Calculated properties

Crystal	Space group	System	Functional	Remark	Result	expt.
As2PTa2	Cm, no. 8	-	PET-OMat-S (machine-learned potential)	-	formation energy -0.41 eV per atom	-
GaAlPAs	P3m1	+3% biaxial strain in the (0001) plane, other dimensions held	HSE06 hybrid DFT	-	electron effective mass 0.12 electron masses	-
FeO4Sb	I41/a, no. 88	under 6 GPa pressure	HSE12	-	magnetic moment 0.83 μB per atom	-
intermetallic Sc4ZrFe5	P4/mmm, no. 123	-	DFT (PBEsol)	-	density 6.157 g/cm³; mean distance to the nearest neighbour 2.671 Å; lattice constant a 3.097 Å; lattice constant c 15.47 Å; mean distance from the Sc site to its 8 nearest neighbours 2.686 Å	-
B2 PuSe	-	-	DFT (PBEsol)	doubtful: the average over energy may be far from the value at the Fermi level itself, and can even change the other way	density of states within about 0.2 eV of the Fermi level 1.940 states/eV per atom; mean Fermi velocity 0.948 10⁵ m/s	-
ordered Hf0.75Zr0.25O2	I-42m, no. 121	-	DFT (PBEsol)	without LO-TO splitting	highest zone-center phonon 699 cm⁻¹	-
calcium tin oxide Ca2SnO4	Pbam, no. 55	(010) in-plane biaxial strain of +1.5%	LAK	-	energy relative to the unstrained cell 3.474 meV/atom; mean in-plane stress, positive in tension 3.226 GPa	-
Cd3STe2	Imm2, no. 44	(001) in-plane biaxial strain of -1%	DFT-LDA	-	electron effective mass 0.06 electron masses	-
BIn3N2P2	P3m1, no. 156	(0001) in-plane biaxial strain of -3.6%	TPSS	-	density of states within about 0.2 eV of the Fermi level 0.136 states/eV per atom	-
intermetallic Ta3Ir4Ti	P4/mmm, no. 123	-	DFT (PBEsol)	-	volume 15.4 Å³ per atom	-
intermetallic Hf2FeIr3	Cmmm, no. 65	-	DFT (PBEsol)	-	volume 15.4 Å³ per atom	-
silver tin thallium sulfide AgSnTlS3	Cmcm, no. 63	(001) in-plane biaxial strain of +0.8%	HSE06 hybrid DFT	-	onset of strong absorption (10 per μm) 2.118 eV; reflectance at 589 nm 34.12 %; refractive index at 589 nm 3.750; refractive index at 193 nm 1.526; extinction coefficient at 193 nm 1.905	-
FePd5Sb	P4/mmm	-1.5% uniaxial strain along [110]	r2SCAN meta-GGA	-	calculated band gap 0.00 eV	-
In2O5Pb3Se	P4/mmm, no. 123	keeping the Ba3In2O5Se lattice	DFT (PBEsol)	doubtful: the gap is so narrow that the bands may be crossed or inverted	calculated band gap 0.08 eV	-
cobalt nickel silicide Co2NiSi2	R3m, no. 160	-	PBEsol+DMFT	-	largest lasting moment of a d shell in the paramagnet 0.126 μB; largest instantaneous moment of a d shell 1.355 μB; mass enhancement of the quasiparticles 1.353	-
CsHI2	I4/mcm	-1% uniaxial strain along [100]	r2SCAN+SOC	-	volume 42.8 Å³ per atom	-
intermetallic Ru4CoAl5	P4/mmm, no. 123	-	DFT (PBEsol)	-	volume 12.8 Å³ per atom	-
lithium lutetium chloride LiLuCl4	I41/a, no. 88	(100) in-plane biaxial strain of +2.4%	DFT (PBEsol)	-	energy relative to the unstrained cell 4.677 meV/atom; mean in-plane stress, positive in tension 1.769 GPa	-
C4SiTaTi2	P3m1, no. 156	-	PET-OMat-S (machine-learned potential)	-	bulk modulus 177 GPa	-
ordered CdSnSe0.5S1.5	I4/mmm, no. 139	-	PET-MAD-S 1.6 (machine-learned potential)	-	formation energy -0.53 eV per atom	-
C8H8Br4	P21/c	+2.25% biaxial strain in the (001) plane	rVV10	doubtful	electron effective mass 3.18 electron masses	-
intermetallic YScPt2	P4/mmm, no. 123	-	PET-OMAD-S (machine-learned potential)	without LO-TO splitting	highest zone-center phonon 254 cm⁻¹	-
cotunnite HfO2	Pnma, no. 62	-	mTASK	-	calculated band gap 4.81 eV	HfO2 (amorphous): band gap 5.7 eV (electron energy loss spectroscopy)
calcium magnesium rhodium oxide Ca2MgRhO6	R-3, no. 148	(0001) in-plane biaxial strain of -3.6%	HSE06 hybrid DFT	not the ground state	magnetic moment 0.30 μB per atom	-